Simulation summary

Calculations on a C atom (in C4H10O3P; bonded to 3 H and C) of reacted BuPO3H2 (split into C4H10O3P (on Si) and H (on O)) on amorphous SiO2 after drying, with 1.4 free OH/nm² and exposed, strained Si centers (0.69 nm⁻² coverage) with PBEsol ΔSCF on r2SCAN+rVV10 geometries (remark: its lab check passed, but had no case like this; one small patch, and a learned potential made the glass; the surface is metastable, as it has a lower form; other products may be lower) yield a C 1s core-electron binding energy (CEBE) from the adsorbate-free substrate's vacuum level on a scale anchored to one measured line of 290.40 eV.